Computed values

## Pd8AuSn6 in R-3, rhombohedral, V_{Pd}^× (8-fold site), 30-atom cell, from the pure elements
PBEsol results
ΔEf: 0.97 eV

## GaAlSe3, Al_{Ga}^× in a sheet, 60-atom cell, from the pure elements
rMS-RPBEl results
remark: doubtful: it includes the strain energy of another functional's geometry
ΔEf: -0.76 eV

## Cu2MnSiS4 in I-42m, tetragonal, Cu_{Si}^×, 32-atom cell, from the pure elements
r²SCAN results
ΔEf: 1.93 eV

## GaAl3Sb4 in Pmm2, neutral Sb-on-Al antisite (site 2 of 2), 32-atom cell, from the pure elements
PBEsol results
ΔEf: 1.66 eV